## SnGeCSi5 (space group P222)
DFT-r2SCAN results
density ρ: 3.760 g/cc
nearest-neighbor distance averaged over all atoms: 2.175 Å
lattice parameter along the a axis: 5.268 Å
b-axis length: 5.355 Å
cell length c: 5.382 Å
mean separation ⟨d⟩ between germanium and its 4 closest neighbors: 2.400 Å

## Nb2SSe2Sn2Te5 (space group Cm)
r²SCAN+D3(BJ) results
density ρ: 6.091 g/cc
nearest-neighbor distance averaged over all atoms: 2.670 Å
lattice parameter along the a axis: 13.06 Å
b-axis length: 7.394 Å
cell length c: 9.600 Å
conventional unit cell angle β: 132.6 degrees

## AgCdSc4 (space group Cmmm)
DFT-r2SCAN results
density ρ: 4.918 g/cc
nearest-neighbor distance averaged over all atoms: 3.019 Å
mean separation ⟨d⟩ between cadmium and its 12 closest neighbors: 3.115 Å
mean separation ⟨d⟩ between silver and its 12 closest neighbors: 3.115 Å

## AgCuS5Sr2U (space group Cm)
DFT-PBEsol results
density ρ: 5.708 g/cc
nearest-neighbor distance averaged over all atoms: 2.527 Å
lattice parameter along the a axis: 13.10 Å
b-axis length: 3.945 Å
cell length c: 9.505 Å
conventional unit cell angle β: 118.1 degrees

## AlCu4In3La3 (space group R3m)
DFT-PBEsol results
density ρ: 7.230 g/cc
nearest-neighbor distance averaged over all atoms: 2.665 Å
lattice parameter along the a axis: 11.16 Å
cell length c: 6.652 Å
mean separation ⟨d⟩ between aluminum and its 4 closest neighbors: 2.498 Å
mean separation ⟨d⟩ between indium and its 4 closest neighbors: 2.656 Å

## Mo5WGe6Si6 (space group Amm2)
DFT-r2SCAN results
density ρ: 8.239 g/cc
nearest-neighbor distance averaged over all atoms: 2.610 Å
lattice parameter along the a axis: 4.615 Å
b-axis length: 13.85 Å
cell length c: 7.994 Å
mean separation ⟨d⟩ between tungsten and its 10 closest neighbors: 2.660 Å

## Sc3Pd2Al4 (space group P-6)
DFT-r2SCAN results
density ρ: 4.712 g/cc
nearest-neighbor distance averaged over all atoms: 2.666 Å
mean separation ⟨d⟩ between aluminum and its 4 closest neighbors: 2.681 Å

## AuHf2Pt3Zr2 (space group I4mm)
DFT-r2SCAN results
density ρ: 14.42 g/cc
nearest-neighbor distance averaged over all atoms: 2.756 Å
lattice parameter along the a axis: 4.975 Å
cell length c: 12.30 Å
mean separation ⟨d⟩ between gold and its 14 closest neighbors: 3.104 Å
mean separation ⟨d⟩ between platinum and its 14 closest neighbors: 3.099 Å

## As2Ga5NPSb (space group Cm)
DFT-r2SCAN results
density ρ: 5.369 g/cc
nearest-neighbor distance averaged over all atoms: 2.266 Å
lattice parameter along the a axis: 12.87 Å
b-axis length: 3.894 Å
cell length c: 9.489 Å
conventional unit cell angle β: 120.1 degrees

## AgAuLiO4P (space group I-4)
DFT-r2SCAN results
density ρ: 6.860 g/cc
nearest-neighbor distance averaged over all atoms: 1.808 Å
lattice parameter along the a axis: 4.916 Å
cell length c: 8.149 Å
mean separation ⟨d⟩ between silver and its 4 closest neighbors: 2.435 Å
mean separation ⟨d⟩ between gold and its 4 closest neighbors: 2.384 Å

## CaO6SrTi2 (space group I-42m)
DFT-HSE06 results
density ρ: 4.614 g/cc
nearest-neighbor distance averaged over all atoms: 2.063 Å
lattice parameter along the a axis: 5.429 Å
cell length c: 7.800 Å
mean separation ⟨d⟩ between calcium and its 8 closest neighbors: 2.591 Å
mean separation ⟨d⟩ between strontium and its 8 closest neighbors: 2.644 Å

## C8Ge4SiSn3 (space group Fmm2)
DFT-HSE06 results
density ρ: 6.134 g/cc
nearest-neighbor distance averaged over all atoms: 1.991 Å
lattice parameter along the a axis: 6.649 Å
b-axis length: 6.659 Å
cell length c: 18.85 Å
mean separation ⟨d⟩ between silicon and its 4 closest neighbors: 1.901 Å